Compound, Symmetry, Case, Method, Remark, Result
(0001) surface of β-Si3N4 bearing 6.0 NH2 and 6.0 NH per square nanometer, -, "band of the bend of NH bonded to two Si (mixed with the torsion of NH2 bonded to Si; the lower in wavenumber of 2 such; one mode per cell) at the reacting site before the step N-H* + N-HfCl3* → (N)2HfCl2* + HCl (earlier: HfCl4 binds at N-H and loses Cl as HCl), A_cell = 1.5 nm²", rev-vdW-DF2, such values missed their lab check in r2SCAN+rVV10, band position (harmonic approximation) 679 cm⁻¹
a shorted capacitor of wurtzite Al0.67Sc0.33N (0001) between Rh(111) electrodes, -, "8 cation planes thick, ordered alloy with zigzag chains of the rarer cation, fcc Rh strained to fit the film, abrupt single-domain model, polarized from bottom to top, with one N moved from the film's outermost layer into the electrode at the top interface, one per 83 Å², neutral cell, planes counted from the interface that the polarization points away from", r2SCAN+rVV10, not checked against measurements, electronic density of states D(E_F) in cation layer 7 0.0067 per eV per cation; electronic density of states D(E_F) in cation layer 8 0.038 per eV per cation
atomic H adsorbed on Al-terminated RuAl(100) precovered with 3.1 (Cp) per nm², -, lateral cell area: 1.61 nm², optB88-vdW//rev-vdW-DF2, the same calculation in rev-vdW-DF2 missed its lab check on clean surfaces, energy of formation from H2(g) -0.33 eV
adsorbate-free InP(001)-2×4 with mixed dimers, -, "reaction H2Se(g) → SeH* + H* (dissociative adsorption; SeH goes to the In atom and H to the P atom) at the two atoms of one dimer (bare In and bare P), lateral cell size 2.77 nm²", RPBE//r2SCAN+rVV10, not checked against measurements, adsorption energy E_ads of the reactant (negative = exothermic) -0.06 eV; ΔE from reactants at infinite separation to product -1.00 eV
one Nb adatom on free-standing 1L 1H-MoS2 with one substitutional Re (Re_Mo), -, -, r2SCAN+rVV10, not checked against measurements; assumes that the spin changes freely; a lower state that displaces an atom of the sheet isn't counted, ΔE‡ for passage through the sheet from the most stable site 2.82 eV
Zn4SeS3, "P-43m, no. 215", "Y_{Zn}, alloy with ordered site occupancies", r2SCAN with HSE06 band edges, a charge may not be stable; less sure for a partly filled d or f shell; the host's gap may be too narrow; the carriers may be the host's own; this method missed its lab check, charge-state transition level (1+/1-) referenced to the VBM 2.96 eV; charge-state transition level (1+/1-) under the CBM 0.07 eV
"fluorinated anatase TiO2(101), with 5.2 terminal F and 5.2 bridging F per nm², after adsorbing 5.2 HF per nm²", -, "removal of one surface atom as H2O(g), A = 1.16 nm² per surface cell", HSE06//r2SCAN+rVV10, "not checked against measurements; a rebuilt layer, which a real surface needn't reach; an upper bound", "E_removal (easiest site found, any ligands from the surface) 2.26 eV"
As_Ga defect near the Al2O3/In0.5Ga0.5As(001) interface with cation termination, -, "0.6 Å into the In0.5Ga0.5As from interface 1, the upper cation-terminated (001) face of In0.5Ga0.5As against Al2O3, site bonded to 2 As + 2 O", hybrid DFT (HSE06), one site in one model; this method missed its lab check, "isotropic HFCC (75As) of the atom with the largest spin population, charge state +1 167.0 MHz"
O_i near the a-Al2O3/a-InGaZnO4 interface, -, "host a-Al2O3, depth from interface 2: 0.9 Å, bonded neighbors: 2 O at q = +2, 3 Al at q = -2", TASK, one site in one model; the glass itself may hold the carrier; not converged with the cell's size; its depth differs with its charge; the same calculation in HSE06 missed its lab check, Fermi level above the amorphous InGaZnO4 VBM at which charge states +1 and 0 have equal formation energy 0.51 eV
gallium mononitride, -, "nearest-neighbor Be_{Ga}–V_{N} pair, spin state with total moment 0 μB for defect charge +2 and 1 μB for defect charge +1", DD-r2SCAN, one charge is never the lowest (negative U), charge-state transition level (2+/1+) referenced to the VBM 1.34 eV; charge-state transition level (2+/1+) under the CBM 2.35 eV
monoclinic ZrO2, P21/c, "Hg on Zr's site, charge -1, spin 1/2, about C1 symmetry, nucleus: O with 3 Zr at 2.15 to 2.24 Å and 1 Hg at 2.32 Å, 2.66 Å from the atom with the most spin", r2SCAN on HSE06 geometries, this charge is never the stable one; in a test radical the isotropic part was over 25% off the all-electron value, isotropic hyperfine interaction with the oxygen-17 nucleus -25.2 MHz; anisotropic ¹⁷O hyperfine coupling constant b (A∥ = a + 2b) -16.8 MHz
the reaction SiH3N(CH3)2* → N(CH3)2* + SiH3* on Ni/Si-terminated NiSi(111) precovered with 3.5 N(CH3)2 per nm², -, 1.16 nm² cell, r2SCAN+rVV10//rev-vdW-DF2, "the same calculation in rev-vdW-DF2 missed its lab check on clean surfaces' barriers; an adsorbed state may be short-lived; the barrier may be far too high, as the path may not begin at the reactant's lowest pose; the layer rearranges into a higher form than its reference, and a lower one may exist; getting through the layer probably has a higher barrier", barrier height from the adsorbed reactant to the transition state 0.53 eV
one C atom on free-standing graphene with a divacancy rebuilt as three pentagons and three heptagons, -, permeation TS, HSE06-D3(BJ) on r2SCAN+rVV10 geometries, bonds of the sheet break open; changing places with one of the sheet's atoms may be far easier, M_tot (spin) 1 μ_B
polar orthorhombic (Pca21) ZrO2 with Na on 6.25% of the cation sites and compensating vacancies on 4.69% of the O sites, -, "stress-free, one quasi-random Zr30Na2O61 cell, single domain, axis 1 the long one and 3 along the polarization as counted from fluorite", DFT (r2SCAN), not checked against measurements, C11 315 GPa; C22 338 GPa; C33 348 GPa; C23 117 GPa; C13 98 GPa; C12 122 GPa
CH3CH(CH3)OH* → CH3CH(CH3)O* + H* on Co(0001), -, -, harmonic transition-state theory on optB88-vdW//rev-vdW-DF2, the same calculation in rev-vdW-DF2 missed its lab check on barriers, "log10 of the forward rate constant in s⁻¹ at 200 °C 6.4; log10 of the forward rate constant in s⁻¹ at 300 °C 7.6; log10 of the forward rate constant in s⁻¹ at 400 °C 8.4; log10 of the reverse rate constant in s⁻¹ at 300 °C, per site at unit coverages -0.1; log10 of the reaction probability per incident gas molecule at 300 °C -2.5"
reaction Cu(P(CH3)3)(acac)* → Cu(P(CH3)3)* + acac* on Al-terminated θ-CuAl2(001) precovered with 2.7 CH3CH(CH2)CH3 per nm², -, "1.83 nm² cell, acac: acetylacetonate", harmonic transition-state theory on r2SCAN+rVV10//rev-vdW-DF2, "the same calculation in rev-vdW-DF2 missed its lab check on clean surfaces' barriers; the surface itself rearranges; a bond is so stretched that an adsorbate may be little more than its pieces; the layer rearranges into a higher form than its reference, and a lower one may exist; an adsorbed state may be short-lived; it may split as it lands; the search may have missed a lower arrangement of the layer; no saddle, as the path falls straight to the products; may be too fast, as any rise to the separated fragments isn't counted", log10 of the forward rate constant in s⁻¹ at 200 °C 10.6; log10 of the forward rate constant in s⁻¹ at 300 °C 10.9; log10 of the forward rate constant in s⁻¹ at 400 °C 11.1